Computed values

orthorhombic Co1 Pd1 (Pmma, No. 51) / SevenNet-0 (machine-learned potential) / enthalpy of mixing ΔH_mix with respect to pure P63/mmc cobalt and P63/mmc palladium: 78.89 meV atom⁻¹